DFT results

At the RPBE level, Zn at the Σ13 (431)[-111] symmetric tilt grain boundary in fcc Cu (one solute atom per 0.98 nm²) (remark: only its sign in r2SCAN was checked against measurements) shows a Rice-Wang change in the work of separation per solute atom (negative if embrittling) (solute at its most stable site on either fracture surface) of -0.13 eV.
According to RPBE, interstitial N at the metastable form of the coincidence interface of RuAl(110) with O-terminated α-quartz SiO2(0001) (one solute atom per 1.26 nm², matched at 10:6 surface cells, rotated by 0°, SiO2 strained by 1.1% and -1%) (remark: the same calculation in r2SCAN missed its lab check; an idealized interface, with no sites tried inside the SiO2; the partner has distorted; the clean interface may be only metastable; the host has moments that may be an artifact; the interface was relaxed in a higher electronic state; the conductor would break within itself first; the fracture surfaces are metastable; the bare oxygen-rich face may have a lower form) has a Rice-Wang change in the work of separation per solute atom (negative if embrittling) (solute on the RuAl fracture surface) of -0.25 eV.